DFT results

## Ru2Ge in Immm
PET-MAD-S 1.6 (machine-learned potential) results
Voigt–Reuss–Hill shear modulus: 77.21 GPa
aggregate Young's modulus Y (VRH): 207.8 GPa
ω_max(Γ) of the simulation cell: 285.3 cm⁻¹
ν (Hill average): 0.346
longitudinal sound speed in the polycrystalline material: 5.556 km s⁻¹
vt (polycrystal): 2.696 km s⁻¹

## CaMgPd6 in P4/mmm
PET-MAD-S 1.6 (machine-learned potential) results
bulk modulus B0: 110 GPa

## B6Sb5P in P31m
PET-OMat-S+D3(BJ) (machine-learned potential) results
atomic volume: 17 A^3/atom

## BaSr2Cu6Al3 in C2/m
r2SCAN+D3(BJ)-ATM results
excess enthalpy over a mechanical mixture of R-3m BaCu2Al and R-3m SrCu2Al: 3.854 meV/atom

## SnGeSi2O8 in Cmm2
PET-OMAD-S (machine-learned potential) results
bulk modulus B0: 240 GPa

## Ti3C2As in P6_3/mmc
LDA results
remark: doubtful: it includes the strain energy of another functional's geometry
ΔEf: -1.0 eV per atom

## SrV2O6 in C2/m
WC results
calculated minimum direct energy gap: 2.911 eV

## HfSeH2 in R-3m, biaxially strained by -2% in the (0001) plane
MACE-MPA-0+D3(BJ) (machine-learned potential) results
remark: without LO-TO splitting
highest-frequency Γ mode without LO–TO splitting: 1406 cm⁻¹